- rhombohedral Sb5Al2P2As5 (R3m): DFT-LDA volume 28.1 Å³ per atom